First-principles data

## (50-51) twin boundary in TaN with the WC structure
r2SCAN meta-GGA results
remark: a lower structure may exist
maximum interstitial hole radius (hole center to nearest nucleus): 2.11 Å